First-principles data

| crystal | case | theory | remark | result |
|---|---|---|---|---|
| V_N–H pair near the Si₃N₄/Al₀.₂₅Ga₀.₇₅N heterointerface on the polar faces | in the Al₀.₂₅Ga₀.₇₅N layer, 1.4 Å from its metal-polar (0001) boundary with Si₃N₄ (interface 1) | HSE06 | one site in one model; the passivant doesn't stay bonded at the defect; its depth differs with its charge; not checked against measurements | passivation reaction energy (negative if exothermic) exchanging atoms with H2 molecules (Fermi level at mid-gap of Al0.25Ga0.75N) -0.53 eV |
| Si on Ga's site with added H near the interface of Si3N4 on the polar faces of GaN | 3.3 Å from the Si₃N₄/Ga-face GaN(0001) interface (interface 1), on the GaN side | HISS | one site in one model; the passivant doesn't stay bonded at the defect; not checked against measurements | passivation reaction energy (negative if exothermic) exchanging atoms with H2 molecules (Fermi level at mid-gap of GaN) 0.44 eV |
| near-interface Si vacancy bearing 2 H atoms in the Si₄O₅N₂/Si(001) stack | 3.4 Å from interface 1 on the Si side | HSE06 | one site in one model; a nearby site is lower; a lower state of another sort isn't counted; a broken-symmetry spin state; not checked against measurements | passivation reaction energy (negative if exothermic) exchanging atoms with H2 molecules (Fermi level at mid-gap of Si) -1.97 eV |
| a Si vacancy with added 4 H near the interface of HfO2/SiO2 on Si0.75Ge0.25(001) strained to Si | 3.1 Å into the Si0.75Ge0.25 from interface 1, the upper (001) face of Si0.75Ge0.25 against SiO2 | HSE06 | one site in one model; the defect moves or rebonds away from this site; not checked against measurements | passivation reaction energy (negative if exothermic) exchanging atoms with H2 molecules (Fermi level at mid-gap of Si0.75Ge0.25) -3.14 eV |